Computed values

According to r2SCAN with spin–orbit coupling, La$_7$Br$_{12}$Cl in R$\bar{3}$, rhombohedral has a r²SCAN energy gap with spin-orbit interaction of 0.17 eV. According to HSE, Cs$_2$ThAt$_6$ in Fm$\bar{3}$m, cubic has a calculated min. direct gap of 3.32 eV, a calculated E$_{gap}$ with SO coupling of 2.68 eV and a calculated direct band gap with SOC of 2.68 eV.